At the r²SCAN level, Mg2ZrBr6 [P3m1] shows a volume per atom of 27.1 A^3/atom.
According to r2SCAN+rVV10, Tl3BiS3 [R3m] has a computed smallest valence-to-conduction band separation at the same k-point of 1.39 eV.
At the r2SCAN+D3 level, MgBr2·9H2O [C2/c] shows a volume per atom of 9.8 A^3/atom.
At the GGA-PBE level, Ti2VIn [P4_2/mmc] shows a formation enthalpy of -0.02 eV per atom.